Task: estimate the HSE06 on r2SCAN geometries result for an O atom (neighbours Zn at 1.90 Å (which has 3 O), In at 2.09 Å (6 O), Zn at 2.10 Å (4 O), In at 2.47 Å (5 O); 3.44 Å from the defect) at an O vacancy (charge +1; the missing O was bonded to 1 In and 3 Zn; nearest metals In at 2.1 Å, Zn at 2.1 Å, Zn at 2.4 Å, Zn at 3.0 Å and Zn at 3.1 Å) in amorphous InGaZnO4 of low density (4.75 g/cm³) (remark: not checked against measurements; a learned potential made the glass; it may ionize in a larger cell; this form is never the stable one in HSE06).
Answer: isotropic ¹⁷O hyperfine constant a_iso -62.7 MHz, ¹⁷O hyperfine tensor eigenvalue closest to zero -54.2 MHz, intermediate-magnitude principal value of the ¹⁷O hyperfine tensor -54.3 MHz and largest-magnitude principal value of the ¹⁷O hyperfine tensor -79.7 MHz